First-principles data

According to HSE06 on r²SCAN geometries, an O atom (bonded to 1 In and 2 Ga; 2.64 Å from the defect) at interstitial H (charge -1; as H on metal; nearest metals Zn at 1.6 Å, Zn at 1.7 Å, Ga at 2.5 Å, Ga at 2.8 Å and In at 3.5 Å) in amorphous InGaZnO4 (remark: such values missed their lab check; a learned potential made the glass; usually not the lowest form at this charge; includes a lasting rearrangement of the glass) has a C_Q(¹⁷O) of 6.01 MHz. At the HSE06 on r²SCAN geometries level, an O atom (bonded to 4 Zn; 3.58 Å from the defect) at an O vacancy (charge 0; the missing O was bonded to 1 In and 3 Zn; nearest metals Zn at 1.7 Å, In at 1.9 Å, Zn at 2.1 Å, Zn at 2.4 Å and Zn at 3.2 Å) in amorphous In-Zn-O with In:Zn = 1:3 (remark: such values missed their lab check; a learned potential made the glass; it may ionize in a larger cell) shows a C_Q(¹⁷O) of 4.09 MHz. At the LAK on r²SCAN geometries level, an O atom (bonded to 2 Ga and 1 Zn at 1.79 to 2.10 Å) in amorphous In-Ga-Zn-O (In:Ga:Zn = 1:1:4) (melt-quench model no. 2, without defects) (remark: such values missed their lab check; a learned potential made the glass) shows a C_Q(¹⁷O) of 4.39 MHz. According to HSE06 on r²SCAN geometries, an O atom (bonded to 2 In and 1 Ga; 2.92 Å from the defect) at interstitial H (charge +1; as a hydroxyl; nearest metals In at 2.4 Å, In at 2.5 Å, Ga at 2.6 Å, In at 2.8 Å and In at 3.0 Å) in amorphous In-Ga-Zn-O (In:Ga:Zn = 2:1:1) (remark: such values missed their lab check; a learned potential made the glass) has a C_Q(¹⁷O) of 4.02 MHz. According to HSE06 on r²SCAN geometries, an O atom (bonded to 1 In, 1 Ga and 2 Zn; 3.21 Å from the defect) at an O vacancy holding one H (charge -1; as H on metal; the missing O was bonded to 2 In and 2 Ga; nearest metals In at 1.5 Å, Zn at 1.7 Å, In at 2.3 Å, Ga at 2.8 Å and Ga at 3.7 Å) in amorphous In-Ga-Zn-O (In:Ga:Zn = 4:2:3) (remark: such values missed their lab check; a learned potential made the glass; metals trap two of the electrons, and in HSE06 such forms are almost never as stable as charge +1) has a C_Q(¹⁷O) of 3.55 MHz. According to r²SCAN, an O atom (bonded to 2 Ga and 2 Zn; to 2 Ga and 1 Zn without the defect; 2.35 Å from the defect) at an O vacancy holding one H (charge -1; as H on metal; the missing O was bonded to 3 Ga; nearest metals Ga at 1.4 Å, Zn at 2.0 Å, Ga at 2.3 Å, Zn at 3.0 Å and Ga at 3.2 Å) in amorphous In-Ga-Zn oxide (In:Ga:Zn = 1:2:1) (remark: such values missed their lab check; a learned potential made the glass; metals trap two of the electrons, and in HSE06 such forms are almost never as stable as charge +1) has a C_Q(¹⁷O) of -3.85 MHz and a η (EFG) of 0.65. According to LAK on r²SCAN geometries, an O atom (bonded to 1 In, 1 Ga and 2 Zn; 2.56 Å from the defect) at an O vacancy (charge +2; the missing O was bonded to 2 In, 1 Ga and 1 Zn; nearest metals Ga at 2.1 Å, Zn at 2.4 Å, In at 2.4 Å, In at 2.6 Å and Ga at 3.2 Å) in amorphous In-Ga-Zn-O (In:Ga:Zn = 2:1:2) (remark: such values missed their lab check; a learned potential made the glass) has a C_Q(¹⁷O) of 1.42 MHz. At the r²SCAN with semicore states level, an O atom (bonded to 4 In at 2.16 to 2.29 Å) in amorphous In-Ga-Zn-O (In:Ga:Zn = 10:1:1) (melt-quench model no. 3, without defects) (remark: such values missed their lab check; a learned potential made the glass) shows a C_Q(¹⁷O) of -2.39 MHz. At the HSE06 on r²SCAN geometries level, an O atom (bonded to 1 In and 2 Zn; 3.61 Å from the defect) at interstitial H (charge +1; as a hydroxyl; nearest metals In at 2.5 Å, In at 2.6 Å, Zn at 2.7 Å, In at 2.8 Å and Zn at 2.8 Å) in amorphous In-Ga-Zn-O (In:Ga:Zn = 1:1:2) (remark: such values missed their lab check; a learned potential made the glass) shows a C_Q(¹⁷O) of -2.65 MHz. At the LAK on r²SCAN geometries level, an O atom (bonded to 4 In; 2.73 Å from the defect) at interstitial H (charge -1; as a hydroxyl; nearest metals Zn at 2.0 Å, In at 2.4 Å, In at 2.7 Å, In at 2.7 Å and In at 3.0 Å) in amorphous In-Zn-O with In:Zn = 1:1 (remark: such values missed their lab check; a learned potential made the glass; metals trap two of the electrons, and in HSE06 such forms are almost never as stable as charge +1) shows a C_Q(¹⁷O) of -2.09 MHz. At the r²SCAN level, an O atom (bonded to 3 In; to 4 In without the defect; 3.16 Å from the defect) at an O vacancy (charge +2; the missing O was bonded to 3 In; nearest metals In at 2.1 Å, In at 2.5 Å, In at 3.3 Å, In at 3.4 Å and In at 3.5 Å) in In₂O₃ with an amorphous structure (remark: such values missed their lab check; a learned potential made the glass; includes a lasting rearrangement of the glass) shows a C_Q(¹⁷O) of -2.93 MHz and a η (EFG) of 0.79. According to r²SCAN, an O atom (bonded to 2 Ga and 1 Zn; 3.44 Å from the defect) at an O vacancy holding one H (charge -1; as H on metal; the missing O was bonded to 1 In and 2 Zn; nearest metals Zn at 1.8 Å, In at 2.1 Å, Zn at 2.8 Å, Zn at 2.8 Å and Zn at 3.0 Å) in amorphous In-Ga-Zn oxide (In:Ga:Zn = 1:3:6) (remark: such values missed their lab check; a learned potential made the glass; it may ionize in a larger cell; metals trap two of the electrons, and in HSE06 such forms are almost never as stable as charge +1) has a C_Q(¹⁷O) of 5.06 MHz and a η (EFG) of 0.76. At the HSE06 on r²SCAN geometries level, an O atom (bonded to 1 In and 2 Ga; 3.11 Å from the defect) at interstitial H (charge -1; as H on metal; nearest metals In at 1.8 Å, In at 1.9 Å, Ga at 2.7 Å, Ga at 3.2 Å and In at 3.4 Å) in amorphous In-Ga-Zn-O (In:Ga:Zn = 2:2:1) (remark: such values missed their lab check; a learned potential made the glass; usually not the lowest form at this charge) shows a C_Q(¹⁷O) of 6.10 MHz. According to HSE06 on r²SCAN geometries, an O atom (bonded to 1 Ga and 3 Zn; 2.93 Å from the defect) at an O vacancy (charge +2; the missing O was bonded to 1 Ga and 2 Zn; nearest metals Zn at 2.3 Å, Zn at 2.6 Å, Zn at 2.7 Å, Zn at 2.7 Å and Ga at 3.1 Å) in amorphous Ga-Zn oxide (Ga:Zn = 1:5) (remark: such values missed their lab check; a learned potential made the glass; includes a lasting rearrangement of the glass) has a C_Q(¹⁷O) of -3.04 MHz. At the r²SCAN level, an O atom (bonded to 2 In, 1 Ga and 1 Zn; to 1 In, 1 Ga and 1 Zn without the defect; 3.01 Å from the defect) at an O vacancy holding two H (charge 0; as two H on metals; the missing O was bonded to 1 In, 1 Ga and 2 Zn; nearest metals Zn at 1.9 Å, Ga at 1.9 Å, Zn at 2.2 Å, In at 2.8 Å and Ga at 3.4 Å) in amorphous In-Ga-Zn-O (In:Ga:Zn = 3:1:2) (remark: such values missed their lab check; a learned potential made the glass) shows a C_Q(¹⁷O) of 4.50 MHz and a η (EFG) of 0.44. According to r²SCAN, an O atom (neighbours Ga at 1.85 Å (which has 4 O), Ga at 1.89 Å (4 O), Ga at 2.05 Å (5 O); 3.57 Å from the defect) at an O vacancy (charge 0; the missing O was bonded to 2 Ga; nearest metals Ga at 1.3 Å, Ga at 1.6 Å, Ga at 3.0 Å, Ga at 3.5 Å and Ga at 3.7 Å) in Ga₂O₃ with an amorphous structure (remark: such values missed their lab check; a learned potential made the glass; includes a lasting rearrangement of the glass) has a C_Q(¹⁷O) of 5.47 MHz and a η (EFG) of 0.65.